Formula; Space group; Case; Method; Remark; Result
Cl diffusion along the coincidence interface of W(001) with TiN(001); -; matched at 8:9 surface cells, rotated by 45°, TiN strained by -0.2% and -0.2%; PBEsol; "the same calculation in r2SCAN missed its lab check; an idealized interface"; "energy penalty for substitutional occupancy by Cl relative to its most stable state there 0.20 eV; relative energy of the substitutional Cl–vacancy pair on W sites, referenced to the most stable Cl state there 0.54 eV; energy of the Cl interstitial/interstitialcy relative to the lowest-energy Cl configuration there 0.00 eV"
rhombohedral AlLaO₃; -; manganese incorporated on the aluminum sublattice, net magnetization 4 μB (q = 0), 5 μB (q = -1); HISS; such values missed their lab check; "ΔE_rel at q = 0, initial geometry q = -1 1.53 eV; Huang–Rhys factor on the q = 0 potential energy surface, starting from the q = -1 structure 37; effective harmonic phonon energy of the q = 0 potential energy curve in the 0/-1 configuration coordinate diagram 37 meV; ΔE_rel at q = -1, initial geometry q = 0 1.63 eV; Huang–Rhys factor on the q = -1 potential energy surface, starting from the q = 0 structure 40; effective harmonic phonon energy of the q = -1 potential energy curve in the 0/-1 configuration coordinate diagram 36 meV"
Ge (Fd-3m) with Mg on 1.56% of the Ge sites (6.8×10²⁰ cm⁻³); -; periodic array of neutral dopants, at the undoped r2SCAN lattice, no spin-orbit coupling, conduction band edge taken at L; r2SCAN; the same calculation in HSE06 missed its lab check; "increase in the absorption threshold energy on adding the same number of holes to the undoped host in jellium 0.915 eV; m*h,opt of the undoped host at matched carrier density with jellium compensation 0.319 m_0; unscreened ħω_p (undoped host, same hole concentration in jellium) 2.43 eV"
InAlP2 (P-4m2) with Te on 6.25% of the P sites (1.4×10²¹ cm⁻³); -; ordered alloy, periodic array of neutral dopants, at the undoped r2SCAN lattice, no spin-orbit coupling; r2SCAN; not checked against measurements; "conduction band edge shift ΔEc on doping (lowest split level) -0.363 eV; fraction of conduction-band-edge spectral weight in the lowest of the split levels 40 %; energy shift on doping of the second-lowest component of the split conduction band minimum 0.063 eV; CB-edge spectral weight in the 2nd-lowest split level 49 %; doping-induced shift of the third-lowest sublevel of the split conduction band edge 0.269 eV; spectral weight of the third-lowest level into which the conduction band edge splits 9 %"
amorphous InGaZnO4 of low density (5.53 g/cm³); -; "Ga atom (bonded to 4 O; 3.97 Å from the defect) at interstitial H (charge +1; as a hydroxyl; nearest metals In at 2.5 Å, In at 2.6 Å, Ga at 2.9 Å, In at 3.2 Å and In at 3.5 Å)"; r2SCAN; "not checked against measurements; a learned potential made the glass; without the cell's charged background, about 0.2 eV higher per unit of positive charge; with the core hole its sign may differ"; "initial-state Ga 1s core-level binding energy shift relative to the Ga average in the defect-free film 0.42 eV; Ga 1s binding energy shift without final-state effects, relative to the same atom in the absence of the defect -0.03 eV"
w-AlN; -; zinc–vacancy complex (Zn_Al–V_Al), N↑ − N↓ equivalent to 2 μB at q = -2 and 1 μB at q = -3, higher-lying local minimum at q = -3; HISS; "the pair isn't bound at some charges; such values missed their lab check"; "vertical emission energy for recombination of a conduction band electron with the defect in charge state -2 2.24 eV; vertical optical transition energy for electron ionization at q = -3 4.00 eV; vertical emission energy for radiative hole capture at charge state -3 2.61 eV; E_opt (vertical), hole photoionization to the valence band from charge -2 4.37 eV"
otherwise H-covered diamond(001)-2×1; -; "reaction C2H4(g) → C2H4* (addition to dangling bonds; one C atom bonds to each site) at the two atoms of one dimer (bare C and bare C), 1.01 nm² cell"; transition-state theory on ωB97M-V//r2SCAN+rVV10 with a CCSD(T) cluster correction; r2SCAN+rVV10 missed its lab check on barriers; "log10(rate/s⁻¹) per free site from the gas at 1 Torr, 700 °C -7.0; log10(rate/s⁻¹) per free site from the gas at 1 Torr, 900 °C -5.4; log10(rate/s⁻¹) per free site from the gas at 1 Torr, 1100 °C -4.2"
outward diffusion of S at the Al/Ru-terminated RuAl(110) surface; -; 1.3 S atoms/nm², from its most stable site 2.15 to 4.3 Å deep to that up to 2.15 Å deep; BEEF-vdW on rescaled rev-vdW-DF2 geometries; "not checked against measurements; metastable, as a structure with a displaced host atom lies lower; the saddle leads to a state with a displaced host atom; not the effective barrier, as the route passes a lower minimum that would trap the atom"; energy of the saddle point relative to the starting site, without zero-point energy 0.72 eV
dissociation step *Rh(PF₃)₂ → *Rh(PF₃) + *PF₃ on the (100) facet of Rh; -; -; r2SCAN+rVV10//rev-vdW-DF2; "the same calculation in rev-vdW-DF2 missed its lab check; a ligand is bound by another atom than usual; an earlier saddle may be higher"; Ea from the adsorbed reactant 0.24 eV
Zn-doped antipolar orthorhombic Pbca Hf₀.₅Zr₀.₅O₂ with 3.12% Zn on the cation sites and 1.56% charge-compensating O vacancies on the O sites; -; epitaxially strained to the (001) plane of the polar phase at +2% biaxial strain, in its own lowest-energy orientation, single Zr₁₆Hf₁₅ZnO₆₃ SQS; r2SCAN+rVV10; -; "cell volume per cation 33.92 Å^3; average biaxial film stress σf (compressive negative) 6.8 GPa"
bare, unpassivated (110) GaAs; -; Ti atom (bonded to 4 N, and to As of the surface) of intact adsorbed Ti(NMe2)4, surface coverage 0.74 nm⁻²; r2SCAN+rVV10; -; "distance from Ti to its nearest bonded N neighbour 1.88 angstrom; d_max(Ti–N) 2.14 angstrom; d(Ti–As_surf) 2.87 angstrom; vertical position with respect to the top non-H surface atom prior to adsorption 2.3 angstrom"
aqueous cleavage of the Sn-O bond of Sn(OH)3-OZn(OH)(H2O)2 (a cluster model of an oxide of In, Ga, Zn or Sn, such as IGZO or ITO) by H2O2 (keeping its O-O bond); -; 3 additional explicit water molecules, 1 M etchant, pathway in which the metal first binds the incoming group; LC-ωPBE-D3(BJ)/SMD//B3LYP-D4; "this method missed its lab check; includes the metal's uptake of water; the metal may hold too few waters; forms with a further bridge, which can be much lower, were left out"; Gibbs energy ΔG of the post-reactive complex relative to the reactants at infinite separation (25 °C) -69.9 kJ mol⁻¹
[MoO₂(C₄H₄O₅)(OH)(H₂O)]- (solvent: water); -; "octahedral, singlet, ligand bound by 1 alcohol O and 1 carboxyl O, protonated at carboxyl O; ligand, in any protonation state: L-malate"; ωB97M-V/SMD//B3LYP-D4 with 12 explicit outer waters; -; total IAO charge on the outer water molecules -0.11 e
amorphous multicomponent oxide with In, Ga and Zn cations in a mole ratio of 2:1:1; -; "O atom (bonded to 2 In, 1 Ga and 1 Zn; 3.30 Å from the defect) at an O vacancy holding two H (charge 0; as two H on metals; the missing O was bonded to 1 In, 2 Ga and 1 Zn; nearest metals Ga at 1.7 Å, Zn at 1.8 Å, In at 2.2 Å, Ga at 3.1 Å and In at 3.7 Å)"; LAK on r2SCAN geometries; "such values missed their lab check; a learned potential made the glass"; nuclear quadrupole coupling constant C_Q of ¹⁷O 2.08 MHz
reaction Cu(hfac)(cod)(g) + 1/2 N2H4(g) → Cu(s) + Hhfac(g) + cod(g) + 1/2 NHNH(g); -; Hhfac: hexafluoroacetylacetone (enol), cod: 1,5-cyclooctadiene, hfac: hexafluoroacetylacetonate; r2SCAN+rVV10//rev-vdW-DF2; this method missed its lab check, putting depositions too far uphill; "ΔE_elec of reaction 0.81 eV; reaction Gibbs energy at 200 °C with all gaseous species at partial pressures of 1 bar -0.12 eV; reaction Gibbs energy at 300 °C with all gaseous species at partial pressures of 1 bar -0.29 eV; reaction Gibbs energy at 400 °C with all gaseous species at partial pressures of 1 bar -0.46 eV"
amorphous InZnO_x (In/Zn = 1/2); -; defects: none; HSE06 on r2SCAN geometries; "such values missed their lab check; a learned potential made the glass"; "site-averaged absolute NQCC (C_Q) of O-17, mean across 7 quenched structures 2.66 MHz; mean absolute C_Q(¹⁷O), min. of 7 quenched samples 2.31 MHz; mean absolute C_Q(¹⁷O), max. of 7 quenched samples 2.86 MHz; 1σ variation of the mean ¹⁷O C_Q magnitude across 7 quenched samples 0.18 MHz; average absolute ⁶⁷Zn quadrupole coupling constant C_Q over 7 quenched models 20.9 MHz; lowest average absolute ⁶⁷Zn quadrupole coupling constant C_Q of 7 quenched models 19.8 MHz"
Cl/Si(111), coverage 7.8 Cl nm⁻², adsorbed on the clean 2×2 adatom/rest-atom reconstruction; -; in-plane supercell area: 1.53 nm2; r2SCAN+rVV10; a rebuilt layer, which a real surface needn't reach; back bonds broken per computational cell 10
zinc-blende InP; F-43m; O on P's site next to interstitial H, charge +1, spin 1/2, about C3v symmetry, nucleus: O with 1 H at 0.99 Å and 3 In at 2.39 to 2.41 Å, part of the defect, 0.99 Å from the atom with the most spin; DD-PBE0 on HSE06 geometries; this charge is never the stable one; "¹⁷O A_iso -126 MHz; ¹⁷O anisotropic HFCC A_aniso (A∥ = A_iso + 2A_aniso) -8.47 MHz; ¹⁷O quadrupole coupling constant -4.02 MHz; spin density integrated over the atom's Voronoi cell 0.061 electrons"
alpha-quartz SiO₂; -; carbon–sulfur complex (C_Si–S_O), charge +1, spin 1/2, about C1 symmetry, nucleus: C with 3 O at 1.28 Å, part of the defect, 2.71 Å from the atom with the most spin; PBEsol on HSE06 geometries; -; "isotropic ¹³C hyperfine coupling constant -0.10 MHz; dipolar part of the ¹³C hyperfine interaction, (A∥ − A_iso)/2 0.54 MHz; spin density integrated over the atom's Voronoi cell -0.002 electrons"
SiBr2I2 adsorbed on Mo/Si-terminated tetragonal MoSi2(110); -; -; rev-vdW-DF2; this method missed its lab check on binding energies; "G_ads (harmonic), 10 Pa, 200 °C -1.62 eV; G_ads (harmonic), 10 Pa, 300 °C -1.34 eV; G_ads (harmonic), 10 Pa, 400 °C -1.08 eV"
interstitial O in amorphous In-Zn oxide (In:Zn = 1:3); -; at a site where it rests at charge 0 as a peroxide ion, with O bonded to Zn at 1.98 Å, Zn at 2.04 Å, Zn at 2.42 Å, and O bonded to Zn at 1.98 Å, Zn at 2.04 Å; DD-PBE0; "a learned potential made the glass; not checked against measurements, and a related check on crystals missed; a single hole may be bound too weakly; one site in one model; includes a lasting rearrangement of the glass"; effective U of the defect -1.06 eV
Mo-site-doped 2H-MoSe₂ (P63/mmc) with an atomic ratio V/(Mo + V) of 4.17% (6.7×10²⁰ cm⁻³); -; bulk layered material, ordered neutral dopants, lattice constants fixed at pristine r2SCAN+rVV10 values, SOC neglected; HSE06 on r2SCAN+rVV10 geometries; not checked against measurements; "number of valence-band holes per acceptor 1; calculated Eg (undoped host) 1.388 eV"
amorphous In-Ga oxide (In:Ga = 1:2); -; O atom (of those within 4 Å) whose 1s level changes most at an O vacancy (charge 0); r2SCAN with half a core hole; "such values missed their lab check; a learned potential made the glass; some sites may ionize in a larger cell; some sites include a lasting rearrangement of the glass"; "O K-edge XAS center-of-mass shift vs. the same atom with no defect (avg. of 33 sites) -0.11 eV; shift of the intensity-weighted mean energy of the oxygen K-edge absorption from the same atom's defect-free value, minimum over 33 sites -0.81 eV; shift in the center of gravity of the O K-edge absorption spectrum relative to the same atom in the defect-free structure, highest value among 33 sites 0.49 eV; spread (1 s.d.) of the shift in the centre of gravity of the O K-edge absorption among 33 sites 0.27 eV; mean change in the first moment of the O K-edge absorption spectrum of each atom on introducing the defect, over the 4 O atoms bonded to 3 Ga -0.13 eV; site-averaged oxygen K-edge X-ray absorption centroid shift (9 sites bonded to 2 indium and 1 gallium atoms, each referenced to the same atom without the defect) 0.04 eV"
oxygen interstitial in a-In₂O₃; -; site hosting a peroxide (O–O) dimer at q = 0, O neighbours In at 2.15, 2.40 Å and O neighbours In at 2.20, 2.23, 2.26 Å, n-type limit with EF at the CBM, O chemical potential from ½O₂; r2SCAN; "a learned potential made the glass; not checked against measurements, and a related check on crystals missed; one site in one model"; formation energy of the defect in the -2 charge state -0.34 eV